1. HfO2(001) (monoclinic, clean surface), reacted Cl2 (split into Cl (on Hf) and Cl (on O)), surface coverage 0.95 nm⁻²: r2SCAN on r2SCAN+rVV10 geometries (remark: the surface is metastable, as it has a lower form; other products may be lower) E_vac(with adsorbate) − E_vac(without adsorbate) 0.29 eV
2. wurtzite GaN (space group P63mc), Be on Ga's site next to Fe on Ga's site, charge 0, spin 3, about C1 symmetry, nucleus: Ga with 4 N at 1.93 to 1.95 Å, 3.16 Å from the atom with the most spin: HSE06 hybrid DFT (remark: a state with opposed spins is lower; not HSE06's ground state; the isotropic part lacks core polarization) ⁶⁹Ga principal hyperfine coupling constant (smallest in magnitude) -9.66 MHz, gallium-69 hyperfine parameter along the principal axis of second-strongest coupling -11.6 MHz, ⁶⁹Ga A-tensor eigenvalue of largest magnitude -12.3 MHz
3. amorphous SiO2 with 4.1 F per nm², surface F atom (bonded to Si, and to Al of the adsorbate; 0.5 Å below the adsorbate-free surface's top heavy atom) beside intact adsorbed AlMe2Cl, coverage 0.69 per nm²: r2SCAN on r2SCAN+rVV10 geometries (remark: one small patch, and a learned potential made the glass; the surface is metastable, as it has a lower form; at best metastable, as a reacted form is lower) ground-state Bader charge of F -0.87 e, Bader charge on core-ionised F, counting the hole's positive charge -0.06 e
4. the reaction Ru(dmbd)(CO)3* → Ru(CH3C(CH)C(CH2)CH3)(CO)3* + H* on Ru(0001) precovered with 7.5 CO per nm², 1.59 nm² cell, dmbd: 2,3-dimethylbutadiene: rev-vdW-DF2 (remark: this method missed its lab check on clean surfaces' barriers; the barrier may be too high, as the path starts above the reactants' lowest state; only an estimate, as no saddle converged; it binds differently on the clean surface) transition-state destabilization relative to the clean surface, both energies referenced to the gas (positive = less stable) 1.13 eV